When gaseous RhH(PF3)2 (name: hydridobis(trifluorophosphine)rhodium) is calculated with G0W0@ωB97X-D3(BJ)//ωB97X-D3(BJ) (remark: not checked against measurements), the binding energy of occupied level 1 (counted from the highest, with levels of like energy grouped) is 8.7 eV, the binding energy of occupied level 2 (counted from the highest, with levels of like energy grouped) is 9.1 eV, the binding energy of occupied level 3 (counted from the highest, with levels of like energy grouped) is 9.3 eV, the binding energy of occupied level 4 (counted from the highest, with levels of like energy grouped) is 10.3 eV, the binding energy of occupied level 5 (counted from the highest, with levels of like energy grouped) is 12.8 eV and the binding energy of occupied level 6 (counted from the highest, with levels of like energy grouped) is 12.9 eV.
When gaseous As(OH) (name: hydroxoarsenic) is calculated with G0W0@ωB97X-D3(BJ)//ωB97X-D3(BJ) (remark: not checked against measurements), the binding energy of occupied level 1 (counted from the highest, with levels of like energy grouped) is 8.6 eV, the binding energy of occupied level 2 (counted from the highest, with levels of like energy grouped) is 9.1 eV, the binding energy of occupied level 3 (counted from the highest, with levels of like energy grouped) is 12.4 eV, the binding energy of occupied level 4 (counted from the highest, with levels of like energy grouped) is 12.4 eV, the binding energy of occupied level 5 (counted from the highest, with levels of like energy grouped) is 13.3 eV and the binding energy of occupied level 6 (counted from the highest, with levels of like energy grouped) is 15.3 eV.
We ran G0W0@ωB97X-D3(BJ)//ωB97X-D3(BJ) on gaseous SiMe3(Me-amd) (name: (N,N'-dimethylacetamidinato)trimethylsilane) and found that its binding energy of occupied level 1 (counted from the highest, with levels of like energy grouped) is 8.1 eV, its binding energy of occupied level 2 (counted from the highest, with levels of like energy grouped) is 9.0 eV, its binding energy of occupied level 3 (counted from the highest, with levels of like energy grouped) is 10.5 eV, its binding energy of occupied level 4 (counted from the highest, with levels of like energy grouped) is 11.7 eV, its binding energy of occupied level 5 (counted from the highest, with levels of like energy grouped) is 11.9 eV and its binding energy of occupied level 6 (counted from the highest, with levels of like energy grouped) is 13.2 eV.
When gaseous GaMe(NCO) (name: (isocyanato)(methyl)gallium) is calculated with G0W0@ωB97X-D3(BJ)//ωB97X-D3(BJ) (remark: not checked against measurements), the binding energy of occupied level 1 (counted from the highest, with levels of like energy grouped) is 8.1 eV, the binding energy of occupied level 2 (counted from the highest, with levels of like energy grouped) is 10.9 eV, the binding energy of occupied level 3 (counted from the highest, with levels of like energy grouped) is 11.3 eV, the binding energy of occupied level 4 (counted from the highest, with levels of like energy grouped) is 11.7 eV, the binding energy of occupied level 5 (counted from the highest, with levels of like energy grouped) is 12.5 eV and the binding energy of occupied level 6 (counted from the highest, with levels of like energy grouped) is 14.7 eV.
When gaseous ZrCp (name: (cyclopentadienyl)zirconium) is calculated with G0W0@ωB97X-D3(BJ)//ωB97X-D3(BJ) (remark: not checked against measurements; a ground state's spin is unsure), the binding energy of occupied level 1 (counted from the highest, with levels of like energy grouped) is 5.5 eV, the binding energy of occupied level 2 (counted from the highest, with levels of like energy grouped) is 5.8 eV, the binding energy of occupied level 3 (counted from the highest, with levels of like energy grouped) is 8.8 eV, the binding energy of occupied level 4 (counted from the highest, with levels of like energy grouped) is 9.2 eV, the binding energy of occupied level 5 (counted from the highest, with levels of like energy grouped) is 12.9 eV and the binding energy of occupied level 6 (counted from the highest, with levels of like energy grouped) is 13.0 eV.
When gaseous WBr3 (name: tungsten tribromide) is calculated with G0W0@ωB97X-D3(BJ)//ωB97X-D3(BJ) (remark: not checked against measurements), the binding energy of occupied level 1 (counted from the highest, with levels of like energy grouped) is 8.3 eV, the binding energy of occupied level 2 (counted from the highest, with levels of like energy grouped) is 9.4 eV, the binding energy of occupied level 3 (counted from the highest, with levels of like energy grouped) is 11.0 eV, the binding energy of occupied level 4 (counted from the highest, with levels of like energy grouped) is 11.4 eV, the binding energy of occupied level 5 (counted from the highest, with levels of like energy grouped) is 11.7 eV and the binding energy of occupied level 6 (counted from the highest, with levels of like energy grouped) is 12.2 eV.
When gaseous In(CF3)2 (name: bis(trifluoromethyl)indium) is calculated with G0W0@ωB97X-D3(BJ)//ωB97X-D3(BJ) (remark: not checked against measurements), the binding energy of occupied level 1 (counted from the highest, with levels of like energy grouped) is 8.9 eV, the binding energy of occupied level 2 (counted from the highest, with levels of like energy grouped) is 10.4 eV, the binding energy of occupied level 3 (counted from the highest, with levels of like energy grouped) is 11.1 eV, the binding energy of occupied level 4 (counted from the highest, with levels of like energy grouped) is 13.1 eV, the binding energy of occupied level 5 (counted from the highest, with levels of like energy grouped) is 13.8 eV and the binding energy of occupied level 6 (counted from the highest, with levels of like energy grouped) is 15.0 eV.
When gaseous Ir(OMe)3 (name: trimethoxoiridium) is calculated with G0W0@ωB97X-D3(BJ)//ωB97X-D3(BJ) (remark: not checked against measurements), the binding energy of occupied level 1 (counted from the highest, with levels of like energy grouped) is 8.1 eV, the binding energy of occupied level 2 (counted from the highest, with levels of like energy grouped) is 8.3 eV, the binding energy of occupied level 3 (counted from the highest, with levels of like energy grouped) is 10.7 eV, the binding energy of occupied level 4 (counted from the highest, with levels of like energy grouped) is 11.3 eV, the binding energy of occupied level 5 (counted from the highest, with levels of like energy grouped) is 11.9 eV and the binding energy of occupied level 6 (counted from the highest, with levels of like energy grouped) is 12.7 eV.
When gaseous BeBr (name: beryllium monobromide) is calculated with G0W0@ωB97X-D3(BJ)//ωB97X-D3(BJ) (remark: not checked against measurements), the binding energy of occupied level 1 (counted from the highest, with levels of like energy grouped) is 8.8 eV, the binding energy of occupied level 2 (counted from the highest, with levels of like energy grouped) is 11.4 eV, the binding energy of occupied level 3 (counted from the highest, with levels of like energy grouped) is 13.2 eV, the binding energy of occupied level 4 (counted from the highest, with levels of like energy grouped) is 13.5 eV and the binding energy of occupied level 5 (counted from the highest, with levels of like energy grouped) is 24.2 eV.
When gaseous TaCl4(SMe) (name: tetrachloro(methanethiolato)tantalum) is calculated with G0W0@ωB97X-D3(BJ)//ωB97X-D3(BJ) (remark: not checked against measurements), the binding energy of occupied level 1 (counted from the highest, with levels of like energy grouped) is 10.0 eV, the binding energy of occupied level 2 (counted from the highest, with levels of like energy grouped) is 10.8 eV, the binding energy of occupied level 3 (counted from the highest, with levels of like energy grouped) is 11.4 eV, the binding energy of occupied level 4 (counted from the highest, with levels of like energy grouped) is 11.7 eV, the binding energy of occupied level 5 (counted from the highest, with levels of like energy grouped) is 12.4 eV and the binding energy of occupied level 6 (counted from the highest, with levels of like energy grouped) is 12.6 eV.
We ran G0W0@ωB97X-D3(BJ)//ωB97X-D3(BJ) on gaseous Al(nPr)Cl (name: chloro(propyl)aluminium) (remark: not checked against measurements) and found that its binding energy of occupied level 1 (counted from the highest, with levels of like energy grouped) is 7.9 eV, its binding energy of occupied level 2 (counted from the highest, with levels of like energy grouped) is 10.4 eV, its binding energy of occupied level 3 (counted from the highest, with levels of like energy grouped) is 11.1 eV, its binding energy of occupied level 4 (counted from the highest, with levels of like energy grouped) is 11.8 eV, its binding energy of occupied level 5 (counted from the highest, with levels of like energy grouped) is 12.4 eV and its binding energy of occupied level 6 (counted from the highest, with levels of like energy grouped) is 12.4 eV.
When gaseous Ag(CNMe) (name: (methyl isocyanide)silver) is calculated with G0W0@ωB97X-D3(BJ)//ωB97X-D3(BJ) (remark: not checked against measurements), the binding energy of occupied level 1 (counted from the highest, with levels of like energy grouped) is 5.5 eV, the binding energy of occupied level 2 (counted from the highest, with levels of like energy grouped) is 10.1 eV, the binding energy of occupied level 3 (counted from the highest, with levels of like energy grouped) is 10.3 eV, the binding energy of occupied level 4 (counted from the highest, with levels of like energy grouped) is 10.9 eV, the binding energy of occupied level 5 (counted from the highest, with levels of like energy grouped) is 11.1 eV and the binding energy of occupied level 6 (counted from the highest, with levels of like energy grouped) is 13.2 eV.
When gaseous GaClI (name: chloroiodogallium) is calculated with G0W0@ωB97X-D3(BJ)//ωB97X-D3(BJ) (remark: not checked against measurements), the binding energy of occupied level 1 (counted from the highest, with levels of like energy grouped) is 8.8 eV, the binding energy of occupied level 2 (counted from the highest, with levels of like energy grouped) is 10.2 eV, the binding energy of occupied level 3 (counted from the highest, with levels of like energy grouped) is 10.4 eV, the binding energy of occupied level 4 (counted from the highest, with levels of like energy grouped) is 11.6 eV, the binding energy of occupied level 5 (counted from the highest, with levels of like energy grouped) is 12.0 eV and the binding energy of occupied level 6 (counted from the highest, with levels of like energy grouped) is 12.5 eV.
When gaseous HfHF (name: fluorohydridohafnium) is calculated with G0W0@ωB97X-D3(BJ)//ωB97X-D3(BJ) (remark: not checked against measurements; spin-contaminated), the binding energy of occupied level 1 (counted from the highest, with levels of like energy grouped) is 7.3 eV, the binding energy of occupied level 2 (counted from the highest, with levels of like energy grouped) is 11.3 eV, the binding energy of occupied level 3 (counted from the highest, with levels of like energy grouped) is 15.2 eV, the binding energy of occupied level 4 (counted from the highest, with levels of like energy grouped) is 15.7 eV and the binding energy of occupied level 5 (counted from the highest, with levels of like energy grouped) is 35.4 eV.
When gaseous Ru(C6H6)2 (name: bis(benzene)ruthenium) is calculated with G0W0@ωB97X-D3(BJ)//ωB97X-D3(BJ) (remark: not checked against measurements), the binding energy of occupied level 1 (counted from the highest, with levels of like energy grouped) is 6.4 eV, the binding energy of occupied level 2 (counted from the highest, with levels of like energy grouped) is 7.2 eV, the binding energy of occupied level 3 (counted from the highest, with levels of like energy grouped) is 7.7 eV, the binding energy of occupied level 4 (counted from the highest, with levels of like energy grouped) is 9.1 eV, the binding energy of occupied level 5 (counted from the highest, with levels of like energy grouped) is 10.8 eV and the binding energy of occupied level 6 (counted from the highest, with levels of like energy grouped) is 11.0 eV.
When gaseous YEtCl2 (name: dichloro(ethyl)yttrium) is calculated with G0W0@ωB97X-D3(BJ)//ωB97X-D3(BJ) (remark: not checked against measurements), the binding energy of occupied level 1 (counted from the highest, with levels of like energy grouped) is 9.1 eV, the binding energy of occupied level 2 (counted from the highest, with levels of like energy grouped) is 11.4 eV, the binding energy of occupied level 3 (counted from the highest, with levels of like energy grouped) is 11.6 eV, the binding energy of occupied level 4 (counted from the highest, with levels of like energy grouped) is 11.8 eV, the binding energy of occupied level 5 (counted from the highest, with levels of like energy grouped) is 12.4 eV and the binding energy of occupied level 6 (counted from the highest, with levels of like energy grouped) is 13.1 eV.